Calculated properties

N12 run on Ta2Co3Ni3Al4 (I4/mmm, No. 139) finished: average DOS within approximately ±0.4 eV of the Fermi level = 0.674 states/eV per atom, ΔH_mix relative to TaCo3Al2 (P4/mmm) and TaNi3Al2 (P4/mmm) = 10.03 meV per atom
PBEsol run on La3CoGa3Sn2 (P-62m, No. 189), (10-10) face, 12.8 Å thin film finished: calculated bandgap energy = 0.00 eV
rVV10 run on SrCdAsI (R-3m, No. 166) finished: direction-averaged hole mass m_h (harmonic mean) = 0.264 m_0, arithmetic mean of the Voigt and Reuss shear moduli = 13.72 GPa, VRH Young's modulus = 35.09 GPa, C11 = 56.79 GPa, C12 = 19.49 GPa
HSE06 run on orthorhombic AgCNS, Te-for-S substitution, 1-in-8 replacement finished: energy of substitution = 0.61 eV